Computed values

* ordered LaAu₂In₀.₅Ga₁.₅ (P4̄m2): r2SCAN electrons per atom (filled shells, La 5d) 2.1, band centre from the Fermi level (filled shells, La 5d) -2.38 eV, electrons per atom (filled shells, La 4f) 0.2, band centre from the Fermi level (filled shells, La 4f) -1.88 eV, electrons per atom (filled shells, Au 5d) 9.5, band centre from the Fermi level (filled shells, Au 5d) -5.06 eV